Calculated properties

With r2SCAN+D3(BJ), we obtain for the (110) surface plane of chalcopyrite CuGaSe₂ (film 10.0 angstroms in thickness) a surface energy of 0.6 J/m2.

Calculations on the (010) surface plane of orthorhombic AuPdSn₈ (C222) (film 5.8 angstroms in thickness) with PET-OMat-S (machine-learned potential) yield a surface energy of 0.3 J/m2.

Calculations on the (112̄0) surface plane of hexagonal Al₂BaP₂ (P6₃/mmc) (film 6.0 angstroms in thickness) with GGA-PBE yield a surface energy of 0.7 J/m2.

With PET-OMat-S (machine-learned potential), we obtain for the (112̄0) surface plane of rhombohedral Ge₂STe (R3m) (film 6.0 angstroms in thickness) a surface energy of 0.3 J/m2.

With GGA-PBEsol, we obtain for the (001) surface plane of cubic EuTe (Fm3̄m) (film 15.9 angstroms in thickness) a surface energy of 0.4 J/m2.

With GGA-PBE, we obtain for the (110) surface of alpha-MoSi2 (I4/mmm) (4.6 Å film) a surface energy of 2.1 J/m2.

With GGA-PBE, we obtain for the (110) surface of rock-salt SnSe (Fm-3m) (6.3 Å film) (remark: doubtful: it includes the strain energy of another functional's geometry) a surface energy of 0.4 J/m2.

With optB88-vdW, we obtain for the (001) surface plane of orthorhombic Bi₂Li₉Sb (Immm) (film 7.0 angstroms in thickness) (remark: doubtful: it includes the strain energy of another functional's geometry) a surface energy of 0.7 J/m2.

Calculations on the (0001) surface plane of hexagonal ReRu₃ (P6₃/mmc) (film 4.3 angstroms in thickness) with optB88-vdW (remark: doubtful: it includes the strain energy of another functional's geometry) yield a surface energy of 2.8 J/m2.

With GGA-PBE, we obtain for the (101̄0) surface plane of hexagonal CNb (P6₃/mmc) (film 5.4 angstroms in thickness) a surface energy of 2.4 J/m2. In the lab, CNb (Fm-3m) shows a mean surface energy of 2.35 J/m².

With PET-OMAD-S (machine-learned potential), we obtain for the (112̄0) surface plane of rhombohedral AgBrClNa (R3m) (film 8.1 angstroms in thickness) a surface energy of 0.3 J/m2.

Calculations on the (112̄0) surface plane of rhombohedral CdSeSnTe (R3m) (film 8.7 angstroms in thickness) with PET-MAD-S 1.6 (machine-learned potential) yield a surface energy of 0.2 J/m2.